BaPt₃ (R3̄m, #166) by HSE12 -> frequency of the lowest Γ-point optical mode (negative values denote imaginary frequencies) 16.24 cm-1
Ga₂BiSbO₈ (Immm, #71), lattice fixed to that of Al₂BiSbO₈ by TPSS -> calculated band-gap energy 0.63 eV
Zn3SeTe2 (P3m1) by PBEsol -> compression modulus 54 GPa
SiPtO₄ (I4₁md, #109) by PBEsol -> frequency of the lowest Γ-point optical mode (negative values denote imaginary frequencies) 101.2 cm-1
BeCd₄SSe₄ (Imm2, #44) by r2SCAN (remark: without LO-TO splitting) -> highest Γ-point phonon frequency 467 cm-1
SrCO₃ (strontium carbonate) (R3m, #160), uniaxial strain ∥ [11̄00]: +1% by HSE12s -> calculated minimum vertical band gap 6.913 eV, strain energy per atom 0.477 meV atom⁻¹, uniaxial stress σ (positive in tension) 1.182 GPa
Cs2CaGeCl6 (Fm-3m) by WC -> CBM effective mass 0.53 m0
Ba₂Se₂S (P1̄, #2) by r2SCAN -> harmonic mean of the directional hole effective masses 1.196 m0, Voigt–Reuss–Hill shear modulus 15.26 GPa, modulus of elasticity (Hill average) 40.43 GPa, max. Γ phonon freq. (computed cell) 247.7 cm-1, VRH Poisson's ratio 0.324, longitudinal wave velocity of the polycrystalline aggregate 3.552 km s⁻¹